Calculated properties

compound  space group  system  method  remark  result
BaPdSn2  Cmcm  -  DFT-PBEsol  -  bulk modulus 61 GPa
BaSrInVO6  F-43m  -  AM05  -  volume 13 Å³ per atom
Mn3IrRhSe8  Cm  -  DFT (LDA)  not the ground state  density of states within about 0.4 eV of the Fermi level 0.609 states/eV per atom; spin polarisation near the Fermi level -23.46 %; largest spin moment on one atom 3.962 μB
Ni8B3C  P422  +1.2% biaxial strain in the (110) plane  DFT-r2SCAN  -  density of states within about 0.4 eV of the Fermi level 0.596 states/eV per atom; energy relative to the unstrained cell 3.291 meV/atom; mean in-plane stress, positive in tension 5.113 GPa
tetragonal V5S4  I4/m, No. 87  uniaxial strain ε = +0.5% along [001]  PET-OMAD-S (machine-learned potential)  -  energy relative to the unstrained cell 0.259 meV/atom; uniaxial stress, positive in tension 1.241 GPa
trigonal Ti3S4Te2  P-3m1, No. 164  (0001) biaxial strain, ε = -0.75%  rev-vdW-DF2  -  volume 21 Å³ per atom
rhombohedral indium fluoride  R-3c, No. 167  -  DFT-r2SCAN  -  mean distance to the nearest neighbour 2.083 Å; shortest distance from F to its first shell of neighbours 2.083 Å; longest distance from F to its first shell of neighbours 2.083 Å
PdRuF6  P3  -  optPBE-vdW  doubtful: a missing or small moment may come from starting with too little spin, or none  magnetic moment 0.2 μB per atom